With PET-OMat-S (machine-learned potential), we obtain for Re<sub>2</sub>NbTa (space group C2/m) a B<sub>0</sub> of 266 GPa.

With MACE-MPA-0 (machine-learned potential), we obtain for Zr<sub>2</sub>BaSrO<sub>6</sub> (space group Fm-3m) a B<sub>0</sub> of 153 GPa.

Experimentally, Zn (P63/mmc) has a bulk modulus of 59.8 GPa (300 K). Calculations on hcp zinc with MACE-MPA-0 (machine-learned potential) yield a B<sub>0</sub> of 55 GPa.

With PET-OMat-S (machine-learned potential), we obtain for CoPtSi<sub>2</sub> (space group Pmn2<sub>1</sub>) a B<sub>0</sub> of 182 GPa.

Calculations on Sc2CuO4 (space group R3m) with SevenNet-l3i5 (machine-learned potential) (remark: doubtful: it relaxed to a cell whose proportions differ from the given one's by over 8%) yield a B<sub>0</sub> of 153 GPa.

When BN (P63/mmc) is measured, the bulk modulus is 36.5 GPa (hexagonal). With GFN1-xTB (tight binding), we obtain for BN (space group P63/mmc) a B<sub>0</sub> of 126 GPa.

Calculations on Ga<sub>3</sub>As<sub>2</sub>Sb (space group I-4m2) with PET-MAD-S 1.6 (machine-learned potential) yield a B<sub>0</sub> of 58 GPa.

With PET-MAD-S 1.6+D3(BJ) (machine-learned potential), we obtain for Al3PAsSb (space group Imm2) (on the lattice of Ga3PAsSb) a B<sub>0</sub> of 70 GPa.

With DFT (r2SCAN), we obtain for β-thorium diarsenide a B<sub>0</sub> of 97 GPa.

In the lab, CuCl (F-43m) shows a bulk modulus of 40 GPa (cubic ZnS type, mean cation polyhedral modulus, equals crystal's by symmetry). With CHGNet 0.3.0 (machine-learned potential), we obtain for zinc-blende copper(I) chloride (initialized in the R3m phase) a B<sub>0</sub> of 62 GPa.

Calculations on copper monosulfide (space group P6<sub>3</sub>mc) with DFT-PBEsol yield a B<sub>0</sub> of 94 GPa.

Calculations on ZnMgGe<sub>2</sub>O<sub>6</sub> (space group R3) with DFT-PBEsol yield a B<sub>0</sub> of 177 GPa.